DFT results

According to r²SCAN+rVV10, the reaction Si-H* + WF6 → Si-WF5* + HF (ligand exchange on a hydrogen-ended surface) on Si₀.₅Ge₀.₅(100)(2×1)-H with all dimer atoms singly H-terminated (1.22 nm² slab cell) (remark: one random arrangement of the alloy) has a d_W-Si (new bond, final state) of 2.55 Å.